crystal  space group  system  experiment  method  remark  result
hexagonal LaY  P63/mmc  -  LaY (phase not stated): superconducting temperature = 1.7 K  isotropic Eliashberg theory in PBEsol  -  superconducting temperature by isotropic Eliashberg theory 4.1 K
monoclinic RbBiF4  P21/m  -  -  rev-vdW-DF2  -  volume 19.7 Å³/atom
YRu2As2  I4/mmm  wavelength: 633, thickness: 10  -  PBEsol, for the best-conducting or the mean polarisation  above a zero of ε1 at 2.06 eV that is too damped to count  energy of the lowest plasmon for the best-conducting or the mean polarisation 19.29 eV
monoclinic TlMo2TcTe3  P21/m  -  -  r²SCAN+rVV10  -  calculated band gap 0.00 eV
LiMgNiGe  F-43m  -  -  r²SCAN  -  formation energy -0.32 eV/atom
cubic Ni3Ga3Si4  Im-3m  -  -  a learned potential, at 300 K with vibrations, on a structure that the potential relaxed and DFT didn't  -  volume at 300 K with vibrations by a learned potential 13.68 Å³ per atom
cubic PdGaAl  F-43m  -  -  r²SCAN  -  width of the hyperbolic range of photon energy 0.00 eV; chroma C* 38; lightness L* 90; redness a* -3; yellowness b* 38; least plasma energy over polarisations 8.71 eV
K2BeSnSb2  R3m  -  -  r²SCAN  -  volume 32.1 Å³/atom